First-principles data

## Fe-Zn compound FeZn3 (I4/mmm)
HSE12s results
density of states within about 0.4 eV of the Fermi level: 0.235 states/eV per atom
spin polarisation near the Fermi level: -25.49 %
largest spin moment on one atom: 2.985 μB

## Mg-Pd-Au compound Mg2Pd9Au (P4/mmm), Ni-for-Au substitution, on 1 of 4 sublattice sites
r2SCAN+rVV10 results
density of states within about 0.4 eV of the Fermi level: 0.820 states/eV per atom
spin polarisation near the Fermi level: -7.03 %
largest spin moment on one atom: 1.128 μB